DFT results

At the r²SCAN+rVV10 level, a vacuum-separated ZrO₂ (101) slab containing 8 cation planes and constructed from the non-centrosymmetric orthorhombic structure (space group Pca2_1) (c as the polar axis, uptake of 1 H₂O per surface in a 37 Å² cell) (remark: not checked against measurements; it may have no barrier to the lower form; only metastable) shows a mean nearest-neighbor cation–anion distance in cation layer 7 from the polarization's positive face of 2.131 Å and a mean nearest-neighbor cation–anion distance in cation layer 8 from the polarization's positive face of 2.088 Å.

At the r²SCAN+rVV10 level, a free-standing (011) film of 8 cation layers cut from polar orthorhombic (Pca21) Hf0.5Zr0.5O2 (polar axis c, Hf and Zr in alternate planes, with 4 H2O taken up on each face per 37 Å² cell) (remark: not checked against measurements) shows a mean nearest-neighbor cation–anion distance in cation layer 7 from the polarization's positive face of 2.128 Å and a mean nearest-neighbor cation–anion distance in cation layer 8 from the polarization's positive face of 2.126 Å.

At the r²SCAN+rVV10 level, a vacuum-separated HfO₂ (101) slab containing 8 cation planes and constructed from the non-centrosymmetric orthorhombic structure (space group Pca2_1) (polar direction c, strained +1.5% along both in-plane directions, no surface passivation) (remark: not checked against measurements; it may have no barrier to the lower form; only metastable) shows a mean nearest-neighbor cation–anion distance in cation layer 7 from the polarization's positive face of 2.102 Å and a mean nearest-neighbor cation–anion distance in cation layer 8 from the polarization's positive face of 2.048 Å.

At the r²SCAN+rVV10 level, an unsupported (110) nanosheet of 16 cation layers taken from cubic rock-salt AlN (Fm-3m) (clean slab) (remark: not checked against measurements) shows an average bond length in cation layer 7 from the surface (averaged over both surfaces) of 2.015 Å and an average bond length in cation layer 8 from the surface (averaged over both surfaces) of 2.015 Å.

At the r²SCAN+rVV10 level, a free-standing (001) film of 16 cation layers cut from rutile (P42/mnm) GeO2 (bare) (remark: not checked against measurements) shows an average bond length in cation layer 7 from the surface (averaged over both surfaces) of 1.886 Å and an average bond length in cation layer 8 from the surface (averaged over both surfaces) of 1.887 Å.

According to r²SCAN+rVV10, a free-standing (110) film of 14 cation layers cut from zinc blende (F-43m) ZnO (Miller indices referred to a 4.5 × 4.5 × 4.5 Å cell, clean surface) (remark: not checked against measurements) has an average bond length in cation layer 7 from the surface (averaged over both surfaces) of 1.968 Å.